Computed values

HSE06 hybrid DFT gives orthorhombic CuF2Li4N in #71 a calculated band gap of 1.8 eV.

OFR2 predicts that Sr2PtPd in Fm-3m (on the lattice of Ca2PtPd) has a calculated band gap of 0.0 eV.

DD-RSH-CAM predicts that chalcopyrite CdGeP2 in #122 has a calculated band gap of 1.6 eV. In experiments on it, the band gap is 1.8 eV.

LDA (VWN) gives monoclinic ordered BeSnP1.5Sb0.5 in #5 a calculated band gap of 0.3 eV.

WC predicts that NbVCN in P-6m2 has a calculated band gap of 0.0 eV.

DFT (PBEsol) predicts that tetragonal RbInS2 (rubidium indium sulfide) in #140 has a calculated band gap of 2.2 eV.

N12-SX gives chalcopyrite CuInS2 in #122 ((001)-plane biaxial strain: +1%) a calculated band gap of 1.3 eV. As measured, unstrained CuInS2 (chalcopyrite, I-42d) has a band gap of 1.5 eV (298 K).

r2SCAN+D3(BJ) gives HfTiPtSe6 in P3m1 a calculated band gap of 0.0 eV.